Computed values

Al4CoIr5 (P4/mmm), (110) surface, 4.2 Å film by DFT-HSE06 (remark: doubtful) -> work function φ 4.9 eV